Simulation summary

| crystal | symmetry | system | method | remark | result |
|---|---|---|---|---|---|
| KBe2BO3F2 | R-3c | +6.75% shear strain between [11-20] and [0001] | r2SCAN | - | mean nearest-neighbour (NN) spacing 1.583 angstrom; minimum first-shell coordination distance d_min of B 1.368 angstrom; maximum first-shell bond length around boron 1.375 angstrom |
| Cu3Pd3Sn2 | Pmmm | on the lattice of Ni3Cu3Sn2 | PBEsol | - | mean nearest-neighbour (NN) spacing 2.600 angstrom; mean distance d_avg of the 12 nearest atoms from the Pd site 2.650 angstrom |
| Co2Hf3Li3 | P-62m | on the lattice of Hf3Co2Cu3 | r2SCAN | - | mean nearest-neighbour (NN) spacing 2.498 angstrom; mean distance d_avg of the 12 nearest atoms from the Li site 2.847 angstrom |
| BaBiO6Sb | P312 | on the lattice of BaBiAsO6 | r2SCAN | - | mean nearest-neighbour (NN) spacing 2.061 angstrom; mean distance d_avg of the 6 nearest atoms from the Sb site 1.977 angstrom |
| Al3Ir2RuSc3 | P-62m | on the lattice of Sc3RuIr2Ga3 | r2SCAN | - | mean nearest-neighbour (NN) spacing 2.658 angstrom; mean distance d_avg of the 12 nearest atoms from the Al site 2.902 angstrom |
| Pd2YZn3 | P6/mmm | on the lattice of YPd2Al3 | r2SCAN | - | mean nearest-neighbour (NN) spacing 2.691 angstrom; mean distance d_avg of the 8 nearest atoms from the Zn site 2.646 angstrom |
| rhombohedral phosphorus | - | -3% biaxial strain in the (0001) plane, other dimensions held | r2SCAN+D3(BJ) | - | mean nearest-neighbour (NN) spacing 2.255 angstrom; minimum first-shell coordination distance d_min of P 2.255 angstrom; maximum first-shell bond length around phosphorus 2.255 angstrom |
| Na2UO4 | Pbam | +3% shear strain between [010] and [100] | r2SCAN | - | mean nearest-neighbour (NN) spacing 2.118 angstrom; minimum first-shell coordination distance d_min of U 1.912 angstrom; maximum first-shell bond length around uranium 1.925 angstrom |
| BaSrSe2O8 | P-3m1 | on the lattice of BaSrS2O8 | r2SCAN | - | mean nearest-neighbour (NN) spacing 1.791 angstrom; mean distance d_avg of the 4 nearest atoms from the Se site 1.638 angstrom |
| Ti4Ga3Al | Pmm2 | on the lattice of Zr4Ga3Al | r2SCAN | - | mean nearest-neighbour (NN) spacing 2.714 angstrom; mean distance d_avg of the 7 nearest atoms from the Ti site 2.864 angstrom |
| Al7As3Bi4 | R3m | on the lattice of Al7As3Sb4 | r2SCAN | - | mean nearest-neighbour (NN) spacing 2.544 angstrom; mean distance d_avg of the 4 nearest atoms from the Bi site 2.650 angstrom |
| Ge2O7PbTi | C2 | on the lattice of CaTiGe2O7 | HSE06 | - | mean nearest-neighbour (NN) spacing 1.798 angstrom; mean distance d_avg of the 4 nearest atoms from the Pb site 2.365 angstrom |
| CoNiPd4Sn2 | Amm2 | on the lattice of AuPd4NiSn2 | PBEsol | - | mean nearest-neighbour (NN) spacing 2.737 angstrom; mean distance d_avg of the 12 nearest atoms from the Co site 2.798 angstrom |
| Pb2MgSe3 | Immm | +3% biaxial strain in the (001) plane, other dimensions held | HSE06 | - | mean nearest-neighbour (NN) spacing 2.911 angstrom; minimum first-shell coordination distance d_min of Se 2.816 angstrom; maximum first-shell bond length around selenium 3.210 angstrom |
| AgCo4Ti3 | R-3m | on the lattice of Ti3Co4Cu | r2SCAN | - | mean nearest-neighbour (NN) spacing 2.412 angstrom; mean distance d_avg of the 14 nearest atoms from the Ag site 2.694 angstrom |
| AsPPo3 | P2/c | +2.25% biaxial strain in the (100) plane, other dimensions held | r2SCAN+D3(BJ) | - | mean nearest-neighbour (NN) spacing 2.773 angstrom; minimum first-shell coordination distance d_min of P 2.688 angstrom; maximum first-shell bond length around phosphorus 3.295 angstrom |
| Hf3S4Te4V | P3m1 | - | r2SCAN+rVV10 | doubtful: the cell's symmetry or starting geometry may have kept it from a lower structure | mean nearest-neighbour (NN) spacing 2.642 angstrom |
| ordered Mg0.5Zn0.5S | Pmc21 | -3.6% uniaxial strain along [010], other dimensions held | HSE06 | - | mean nearest-neighbour (NN) spacing 2.345 angstrom; minimum first-shell coordination distance d_min of S 2.319 angstrom; maximum first-shell bond length around sulfur 2.425 angstrom |
| AsB6P5 | Cm | +1.12% shear strain between [001] and [010] | r2SCAN | - | mean nearest-neighbour (NN) spacing 1.962 angstrom; minimum first-shell coordination distance d_min of B 1.936 angstrom; maximum first-shell bond length around boron 2.055 angstrom |
| lead zirconate | R-3c | +1.5% shear strain between [1-100] and [0001] | HSE06 | - | mean nearest-neighbour (NN) spacing 2.187 angstrom; minimum first-shell coordination distance d_min of O 2.094 angstrom; maximum first-shell bond length around oxygen 2.102 angstrom |
| C34H16 | P21/c | -2.25% biaxial strain in the (001) plane, other dimensions held | HSE06+D3 | - | mean nearest-neighbour (NN) spacing 1.196 angstrom; minimum first-shell coordination distance d_min of C 1.080 angstrom; maximum first-shell bond length around carbon 1.456 angstrom |
| BeSe5Zn4 | I-4 | on the lattice of BeCd4Se5 | HSE06 | - | mean nearest-neighbour (NN) spacing 2.497 angstrom; mean distance d_avg of the 4 nearest atoms from the Zn site 2.612 angstrom |
| GeOs4P3Sr2 | Amm2 | on the lattice of Sr2Fe4GeP3 | r2SCAN | - | mean nearest-neighbour (NN) spacing 2.452 angstrom; mean distance d_avg of the 4 nearest atoms from the Os site 2.320 angstrom |
| FePtRh | I4mm | +3.6% shear strain between [001] and [100] | PBEsol | not the ground state | mean nearest-neighbour (NN) spacing 2.548 angstrom; minimum first-shell coordination distance d_min of Pt 2.590 angstrom; maximum first-shell bond length around platinum 2.804 angstrom |